First-principles data

reaction Ir(acac)(CO)2* + O* → Ir(CH3C(O)CC(CH3)O)(CO)2* + OH* on Ir(211), acac: acetylacetonate; harmonic transition-state theory on rev-vdW-DF2 (remark: this method missed its lab check on barriers); log10 of the forward rate constant in s⁻¹ (200 °C, per site at unit coverages): -9.1; log10 of the forward rate constant in s⁻¹ (300 °C, per site at unit coverages): -5.3; log10 of the forward rate constant in s⁻¹ (400 °C, per site at unit coverages): -2.6; log10 of the backward rate constant in s⁻¹ (300 °C, per site at unit coverages): -6.8
dissociation of adsorbed BBB into adsorbed B2 and an adsorbed B atom on Si-terminated IrSi(011) (axes b < a < c); harmonic transition-state theory on rev-vdW-DF2 (remark: this method missed its lab check on barriers; the saddle has no imaginary mode on a rigid slab); log10 of the forward rate constant in s⁻¹ (200 °C): 5.7; log10 of the forward rate constant in s⁻¹ (300 °C): 6.9; log10 of the forward rate constant in s⁻¹ (400 °C): 7.8; log10 of the backward rate constant in s⁻¹ (300 °C, per site at unit coverages): 9.7
the reaction CF2O* → CF2* + O* on Rh(211); harmonic transition-state theory on optB88-vdW//rev-vdW-DF2 (remark: the same calculation in rev-vdW-DF2 missed its lab check on barriers); log10 of the forward rate constant in s⁻¹ (200 °C): 4.3; log10 of the forward rate constant in s⁻¹ (300 °C): 5.8; log10 of the forward rate constant in s⁻¹ (400 °C): 6.9; log10 of the backward rate constant in s⁻¹ (300 °C, per site at unit coverages): 2.9; log10 of the reaction probability per collision from the gas (300 °C): -3.7
reaction MoCp(NH)* + H* → Mo(NH)* + CpH* on Mo/N-terminated β-Mo2N(001); harmonic transition-state theory on rev-vdW-DF2 (remark: this method missed its lab check on barriers; the saddle is only one stage's, and another may be higher; the barrier may be too low, as DFT didn't follow the whole path; DFT didn't follow the whole path; the saddle is mainly another motion than the bond's breaking); log10 of the forward rate constant in s⁻¹ (200 °C, per site at unit coverages): -13.4; log10 of the forward rate constant in s⁻¹ (300 °C, per site at unit coverages): -8.8; log10 of the forward rate constant in s⁻¹ (400 °C, per site at unit coverages): -5.5
dissociation of adsorbed MoO(C₆H₆) into adsorbed Mo(C₆H₆) and O on Mo(110); harmonic transition-state theory on optB88-vdW//rev-vdW-DF2 (remark: the same calculation in rev-vdW-DF2 missed its lab check on barriers; the saddle has no imaginary mode on a rigid slab; the barrier may be too low, as DFT didn't follow the whole path); log10 of the forward rate constant in s⁻¹ (200 °C): 4.0; log10 of the forward rate constant in s⁻¹ (300 °C): 5.5; log10 of the forward rate constant in s⁻¹ (400 °C): 6.6; log10 of the backward rate constant in s⁻¹ (300 °C, per site at unit coverages): 3.7
CC(C)O* dissociation into CCO* and C* on Ru(10-15); harmonic transition-state theory on RPBE//rev-vdW-DF2; log10 of the forward rate constant in s⁻¹ (200 °C): 5.3; log10 of the forward rate constant in s⁻¹ (300 °C): 6.7; log10 of the forward rate constant in s⁻¹ (400 °C): 7.8; log10 of the backward rate constant in s⁻¹ (300 °C, per site at unit coverages): -0.6
CH₂C(O)CHC(O)CHO* + O* -> CH₂C(O)CHC(O)CO* + OH* on Cu (111); harmonic transition-state theory on RPBE//rev-vdW-DF2; log10 of the forward rate constant in s⁻¹ (200 °C, per site at unit coverages): 9.3; log10 of the forward rate constant in s⁻¹ (300 °C, per site at unit coverages): 10.1; log10 of the forward rate constant in s⁻¹ (400 °C, per site at unit coverages): 10.7; log10 of the backward rate constant in s⁻¹ (300 °C, per site at unit coverages): 6.5
reaction MeCpH* → (MeCp)* + H* on Pt(111), MeCpH: 1-methylcyclopentadiene; harmonic transition-state theory on optB88-vdW//rev-vdW-DF2 (remark: the same calculation in rev-vdW-DF2 missed its lab check on barriers); log10 of the forward rate constant in s⁻¹ (200 °C): 7.9; log10 of the forward rate constant in s⁻¹ (300 °C): 9.0; log10 of the forward rate constant in s⁻¹ (400 °C): 9.7; log10 of the backward rate constant in s⁻¹ (300 °C, per site at unit coverages): 7.1; log10 of the reaction probability per collision from the gas (300 °C): 0.0
the reaction TiCl4* + AlH3* → AlH3Cl* + TiCl3* on Al-terminated γ-TiAl(110); harmonic transition-state theory on optB88-vdW//rev-vdW-DF2 (remark: the same calculation in rev-vdW-DF2 missed its lab check on barriers); log10 of the forward rate constant in s⁻¹ (200 °C, per site at unit coverages): 8.1; log10 of the forward rate constant in s⁻¹ (300 °C, per site at unit coverages): 8.9; log10 of the forward rate constant in s⁻¹ (400 °C, per site at unit coverages): 9.5
CHOH* → COH* + H* on Al/Sc-terminated Al₃Sc(111); harmonic transition-state theory on optB88-vdW//rev-vdW-DF2 (remark: the same calculation in rev-vdW-DF2 missed its lab check on barriers); log10 of the forward rate constant in s⁻¹ (200 °C): 0.5; log10 of the forward rate constant in s⁻¹ (300 °C): 2.8; log10 of the forward rate constant in s⁻¹ (400 °C): 4.5; log10 of the backward rate constant in s⁻¹ (300 °C, per site at unit coverages): 6.4
surface decomposition of AlHF* to AlH* + F* on the Al termination of Al₃Ta(110); harmonic transition-state theory on optB88-vdW//rev-vdW-DF2 (remark: the same calculation in rev-vdW-DF2 missed its lab check on barriers); log10 of the forward rate constant in s⁻¹ (200 °C): 6.8; log10 of the forward rate constant in s⁻¹ (300 °C): 8.0; log10 of the forward rate constant in s⁻¹ (400 °C): 8.8; log10 of the backward rate constant in s⁻¹ (300 °C, per site at unit coverages): 13.1
reaction chain-C6* → 2 CCC* on Si-terminated MnP-type RhSi(011) (axes b < a < c), chain-C6: a chain of bare carbon atoms; harmonic transition-state theory on r²SCAN+rVV10//rev-vdW-DF2 (remark: the same calculation in rev-vdW-DF2 missed its lab check on barriers); log10 of the forward rate constant in s⁻¹ (200 °C): -2.7; log10 of the forward rate constant in s⁻¹ (300 °C): 0.0; log10 of the forward rate constant in s⁻¹ (400 °C): 1.9; log10 of the backward rate constant in s⁻¹ (300 °C, per site at unit coverages): 8.9